Computed values

| compound | system | functional | remark | solute-induced increase in specific grain boundary resistance [fΩ m²] | RA product [fΩ m²] | average electron reflection coefficient [%] | area-normalized Landauer conductance [×10¹⁵ S/m²] |
|---|---|---|---|---|---|---|---|
| MnP-type NiSi (011) twin boundary with Ru in place of Si | number of solute atoms per unit GB area = 3.01 nm⁻² | r²SCAN + Landauer transport | this method missed its lab check on pure metals' clean boundaries; the solute changed the boundary's structure; may not be converged | 0.8 | 2.64 | 59.8 | 0.2266 |